Calculations on KLiSeO4 [#119] with HSE06 (remark: doubtful: it includes the strain energy of another functional's geometry) yield a ΔE_f of -0.61 eV per atom. With r2SCAN, we obtain for Na2CoS2 [#72] a ΔE_f of -0.98 eV per atom. Calculations on PbZnSeTe [P2/m] with optPBE-vdW (remark: doubtful: it includes the strain energy of another functional's geometry) yield a ΔE_f of -0.35 eV per atom. Calculations on Hf3Mo4N7 [#12] with LDA (remark: doubtful: it includes the strain energy of another functional's geometry) yield a ΔE_f of -1.48 eV per atom. With PBEsol, we obtain for Ag2GaBiGeO6 [#5] a ΔE_f of -1.14 eV per atom. Calculations on Zr8Ir5RhPd2 [Cm] with vdW-DF2 (remark: doubtful: it includes the strain energy of another functional's geometry) yield a ΔE_f of -0.81 eV per atom. Calculations on WSTe [#8] with rev-vdW-DF2 (remark: doubtful: it includes the strain energy of another functional's geometry) yield a ΔE_f of -0.45 eV per atom. Calculations on HfPd3Si5 [#44] with MACE-MPA-0 (machine-learned potential) yield a ΔE_f of -0.34 eV per atom. Calculations on Mn2Pd4InBi [#166] with MACE-MPA-0 (machine-learned potential) yield a ΔE_f of -0.30 eV per atom. With PBEsol, we obtain for GaB2NSb2 [#156] a ΔE_f of 0.17 eV per atom. Calculations on half-Heusler ZrPdPb with MACE-MPA-0 (machine-learned potential) yield a ΔE_f of -0.48 eV per atom. Calculations on CoSnCl6 [#148] with vdW-DF-cx (remark: doubtful: it includes the strain energy of another functional's geometry) yield a ΔE_f of -0.88 eV per atom.